Calculated properties

HgSn11(C2O4)12 (C2); HSE; calculated band gap E_g: 2.85 eV
Th2Pt2PbSn (P-4m2); HSE; calculated band gap E_g: 0.96 eV
DyGeSe3 (R-3); HSE06+D3 (remark: 4f levels left out); calculated band gap E_g: 1.85 eV
Li31MnO8SCl15 (P4mm); r²SCAN; calculated band gap E_g: 2.81 eV
Ga3AlTa2Sb2O16 (P1); HSE; calculated band gap E_g: 4.17 eV
Pb8RhTi15O39F (Cm); r2SCANh; calculated band gap E_g: 3.20 eV
Bi7Cu8TcO8Se8 (P4mm); HSE; calculated band gap E_g: 1.00 eV
Ba2CdIn (Fm-3m); r²SCAN; calculated band gap E_g: 0.00 eV
Cs7AsTe2 (P63/mmc); r2SCAN+rVV10; calculated band gap E_g: 0.32 eV
Sr3Lu2Si3O12 (Ia-3d); HSE; calculated band gap E_g: 5.22 eV
Er6PtI10 (P-1); HSE (remark: 4f levels left out); calculated band gap E_g: 1.23 eV
beta-Al2TiO5; HSE; calculated band gap E_g: 4.76 eV